Simulation summary

[r2SCAN+rVV10] TlReO4 (thallium perrhenate) (I41/a): net spin moment = 0.00 μB/atom
[r2SCAN meta-GGA] Mg4GaB4N (P-3m1): net spin moment = 0.00 μB/atom
[r2SCAN+rVV10] Zr2Co2SnTe (Pmc21) (remark: the magnetic order is undecided): net spin moment = 0.00 μB/atom
[r2SCAN meta-GGA] Mg2SbN (Cmcm): net spin moment = 0.00 μB/atom